We ran rev-vdW-DF2 on the surface reaction CH₃NHCH₂_ads → CH₃NHCH_ads + H_ads on single-crystal Ru(101̄1) and found that its TS C···H distance (bond cleavage) is 1.57 Å, its imaginary frequency of the transition state (magnitude, rigid slab) is 913 cm-1, its net atomic Bader charges summed over the adsorbate in the transition state is -0.26 e and its ZPE difference between transition state and initial state is -0.13 eV.
When the reaction CH₂C(O)CHC(CH)O* + O* → CH₂C(O)CHC(C)O* + OH* on the Mo(111) surface is calculated with rev-vdW-DF2, the TS C···H distance (bond cleavage) is 1.42 Å, the H···O distance in the TS geometry (bond making) is 1.35 Å, the imaginary frequency of the transition state (magnitude, rigid slab) is 1522 cm-1, the net atomic Bader charges summed over the adsorbate in the transition state is -3.28 e and the ZPE difference between transition state and initial state is -0.15 eV.
When the reaction Rh(acac)(CO)2* → Rh(CH3C(O)CHC(CH2)O)(CO)2* + H* on Rh(111) precovered with 23.5 B per nm² (1.57 nm² cell, acac: acetylacetonate) is calculated with rev-vdW-DF2 (remark: the layer has a lower arrangement that the search missed; the barrier may be too high, as the path starts above the reactants' lowest state; the surface itself rearranges; the search may have missed a lower arrangement of the layer), the TS C···H distance (bond cleavage) is 1.75 Å, the imaginary frequency of the transition state (magnitude, rigid slab) is 696 cm-1, the net atomic Bader charges summed over the adsorbate in the transition state is -3.04 e and the ZPE difference between transition state and initial state is -0.13 eV.